Task: estimate the r²SCAN result for Hg2CdTe3 (Cc).
Answer: bulk modulus 40 GPa

Q: What does r²SCAN+rVV10 give for Mg3BN3 (P63/mmc)?
A: The bulk modulus is 110 GPa.

Task: estimate the r²SCAN result for Ti3S (No. 63).
Answer: bulk modulus 149 GPa

Task: estimate the r²SCAN result for K2Zn2O3 (No. 14).
Answer: bulk modulus 82 GPa

Q: What does r²SCAN give for Bi2Si3O9 (No. 176)?
A: The bulk modulus is 58 GPa.

Task: estimate the r²SCAN+U+rVV10 result for Cu2CoO4 (No. 227).
Answer: bulk modulus 190 GPa

Task: estimate the r²SCAN+rVV10 result for Sc7Ir2S2 (Imm2).
Answer: bulk modulus 101 GPa

Task: estimate the r²SCAN result for Ca8Y7Bi8ZrSe32 (No. 12).
Answer: bulk modulus 43 GPa

Q: What does r²SCAN give for ScHf36Si17C18 (No. 187)?
A: The bulk modulus is 164 GPa.

Q: What does r²SCAN+rVV10 give for BaLa2MgO5 (No. 140)?
A: The bulk modulus is 118 GPa.

Q: What does r²SCAN give for Ca2Zr3O8 (No. 12)?
A: The bulk modulus is 122 GPa.

Q: What does r²SCAN give for BaScO3 (No. 221)?
A: The bulk modulus is 127 GPa.

Q: What does r²SCAN+rVV10 give for YSc2O4 (No. 63)?
A: The bulk modulus is 188 GPa.

Q: What does r²SCAN give for Ni2InSbO6 (No. 146)?
A: The bulk modulus is 187 GPa.

Task: estimate the r²SCAN result for Er2GeS (No. 141).
Answer: bulk modulus 83 GPa

Task: estimate the r²SCAN+U result for Ca16AlV15O48 (P-1).
Answer: bulk modulus 189 GPa

Task: estimate the r²SCAN+rVV10 result for Na2MgBr4 (Cmmm).
Answer: bulk modulus 19 GPa

Q: What does r²SCAN give for Fe4Ni5 (No. 123)?
A: The bulk modulus is 200 GPa.

Task: estimate the r²SCAN+rVV10 result for Eu7Er8NbTe16 (No. 166).
Answer: bulk modulus 57 GPa

Task: estimate the r²SCAN result for Ba3Ga5 (No. 194).
Answer: bulk modulus 37 GPa

Task: estimate the r²SCAN+rVV10 result for In3BiTe (No. 11).
Answer: bulk modulus 23 GPa

Q: What does r²SCAN give for V2Ru3In (No. 123)?
A: The bulk modulus is 210 GPa.

Task: estimate the r²SCAN result for PtSi29N40 (P1).
Answer: bulk modulus 242 GPa

Q: What does r²SCAN+rVV10 give for BiScS3 (No. 161)?
A: The bulk modulus is 68 GPa.